DFT results

CsRbPb2STe2 [Cm]
functional: vdW-DF3-opt2
mean atomic volume: 41.5 Å³ per atom

ordered In₀.₂₅Ga₀.₇₅As [Cm]
functional: HSE06
density: 5.336 g/cm3
nearest-neighbor distance averaged over all atoms: 2.476 angstrom
lattice parameter a: 13.57 angstrom
lattice constant b: 4.090 angstrom
length of lattice vector c: 7.099 angstrom
β (conventional cell): 99.94 °

Ni5As [Cmmm]
functional: r2SCAN
remark: doubtful
heat of formation: -0.07 eV per atom

ScAgO2 [P63/mmc], at 16 GPa
functional: PET-OMAD-S (machine-learned potential)
mean atomic volume: 12.2 Å³ per atom

Sc4S4TeSe [C2/m]
functional: HSE06
lowest optical phonon frequency at Γ (imaginary shown as negative): 25.22 cm⁻¹

CdZn7S5Se3 [P3m1]
functional: r2SCAN
remark: without LO-TO splitting
ω_max(Γ): 336 cm⁻¹

vanadium palladium sulfide (VPdS₂) [P-6m2]
functional: OFR2
average DOS within approximately ±0.2 eV of the Fermi level: 0.575 states/eV per atom
⟨v_F⟩: 3.012 10⁵ m/s

GaB2N2P [I-4m2], at 9 GPa
functional: PBEsol
mean atomic volume: 9.2 Å³ per atom

MgRhCuZn intermetallic [Pmmm]
functional: PBEsol
ν (Hill average): 0.305
speed of sound (longitudinal, polycrystalline): 5.222 km s⁻¹
isotropic aggregate V_S: 2.764 km s⁻¹
Debye temperature from elastic constants: 386.0 K

SrAl2P2 [P63/mmc]
functional: optPBE-vdW
heat of formation: -0.84 eV per atom

zirconium niobium vanadium nitride (Zr₂Nb₂VN₅) [P3m1], keeping the Ta₂Nb₂VN₅ lattice
functional: WC
average DOS within approximately ±0.2 eV of the Fermi level: 0.341 states/eV per atom

HfZrIn [P4/nmm], -3.6% biaxial strain in the (110) plane, other dimensions held
functional: PBEsol
remark: without LO-TO splitting
ω_max(Γ): 225 cm⁻¹

Sc2InGaN4 [P4mm]
functional: M06-SX
theoretical E_g^dir: 1.912 eV

TaSn intermetallic [P6/mmm]
functional: PBEsol
ab-plane electron-phonon resistivity at room temperature: 28.38 micro-ohm cm
ρ_c (phonon-limited, 300 K): 94.25 micro-ohm cm
electron-phonon coupling strength λ: 0.374
electronic mean free path at room temperature: 5.887 nm

titanium aluminum nitride (Ti₃AlN₂) [P6₃/mmc]
functional: AM05
remark: doubtful: it includes the strain energy of another functional's geometry
heat of formation: -1.45 eV per atom

cesium cadmium selenide (Cs₂CdSe₂) [Ibam]
functional: PBEsol
mean atomic volume: 37.4 Å³ per atom

copper aluminum selenide (CuAl₂Se₄) [I-42m]
functional: PBEsol
remark: without LO-TO splitting
ω_max(Γ): 396 cm⁻¹

Te₃SeO₁₂ [P2]
functional: r2SCAN
relative permittivity ε_r (electronic contribution, averaged over directions): 3.997
polarization-averaged long-wavelength refractive index: 1.999

Zr2CS MAX phase [P63/mmc], -1.5% biaxial strain in the (10-10) plane
functional: PET-OMat-S (machine-learned potential)
E_strained − E_unstrained: 7.794 meV atom⁻¹
average in-plane stress (σ_xx + σ_yy)/2 (tensile > 0): -5.421 GPa

manganese aluminum germanide (Mn₂AlGe) [I4mm], +2% strain applied along the [110] axis
functional: AM05
mean atomic volume: 13.3 Å³ per atom

ordered ZnS₀.₆Te₀.₄ [R3m]
functional: Stillinger-Weber (force field)
bulk modulus: 104 GPa

strontium gold zinc silicide (SrAuZnSi₂) [I-4m2]
functional: PBEsol
bulk modulus: 88 GPa

Hg₆SeTe₅ [Pmm2]
functional: PET-MAD-S 1.6 (machine-learned potential)
heat of formation: -0.22 eV per atom

FeRu₃Cu₂Al₆ intermetallic [I4mm]
functional: PET-OMat-S (machine-learned potential)
bulk modulus: 158 GPa